Calculated properties

Calculations on MgFe3O13P3 [P21/m] with r2SCAN+U yield a magnetic moment per atom of 0.25 μ_B/atom.
Calculations on InAuHf [F-43m] with DFT-r2SCAN yield an average volume per atom of 22.1 Å^3/atom.
With DFT-r2SCAN, we obtain for NiRu5Al6 [Immm] (remark: metallic, and in good metals electrons carry most of the heat) a B/G ratio of 1.86, a longitudinal elastic wave velocity (v_l) of 6.87 km/s, a shear wave velocity of 3.85 km/s, an average speed of sound of 4.28 km/s, a Debye temperature T_D of 541 K and a glass limit of κ_lat of 1.5 W m⁻¹ K⁻¹.
With DFT-r2SCAN, we obtain for Ir2YLaGe4 [Immm] an average Bader charge of La of 1.60 e, an average Bader charge of Y of 1.71 e, an average Bader charge of Ir of -1.32 e and an average Bader charge of Ge of -0.17 e.
Calculations on PuMnCd2O6 [R-3] with r2SCAN+U yield an energy above the convex hull of 116 meV per atom, a D_calc of 8.20 g cm⁻³ and a ΔE_f with SOC of -2.126 eV/atom.
With r2SCAN+rVV10, we obtain for C6H6IKO4S [P21/c] a B/G ratio of 1.92, a longitudinal elastic wave velocity (v_l) of 3.06 km/s, a shear wave velocity of 1.69 km/s, an average speed of sound of 1.89 km/s, a Debye temperature T_D of 241 K and a glass limit of κ_lat of 0.66 W m⁻¹ K⁻¹.
Calculations on AgPd2F6 [C2/m] with r2SCAN with spin–orbit coupling yield a m_orb(Ag) for M ∥ b of 0.038 μ_B, a m_orb(Pd) for M ∥ b of 0.027 μ_B, an Ag orbital moment for magnetization along [1 0 0.80] of 0.039 μ_B and a Pd orbital moment for magnetization along [1 0 0.80] of 0.009 μ_B.
With r2SCAN shifted to the HSE06 gap, we obtain for Tc2RbF11 [Ibam] a n (E ∥ a, λ = 589 nm) of 1.72, a refractive index along the b axis at 589 nm of 1.61 and a real part of the refractive index for E ∥ c at 589 nm of 1.62.
Calculations on PtPd [Pmmn] with DFT-r2SCAN yield a magnetic moment per atom of 0.43 μ_B/atom.
Calculations on NaCuMg2F8 [Cmmm] with DFT-r2SCAN yield an average volume per atom of 11.4 Å^3/atom.
Calculations on Ba2Mg4Ge3Bi [P-4m2] with DFT-r2SCAN yield a calculated band gap E_g of 0.00 eV.
With DFT-r2SCAN, we obtain for Sc4Ni2CuGa [R-3m] an Im ε_inter at ħω = 0.5 eV of 115, an Im ε_inter at ħω = 0.75 eV of 33, an Im ε_inter at ħω = 1 eV of 13, an Im ε_inter at ħω = 1.25 eV of 6.9, an Im ε_inter at ħω = 1.5 eV of 5.1 and an Im ε_inter at ħω = 2 eV of 7.8.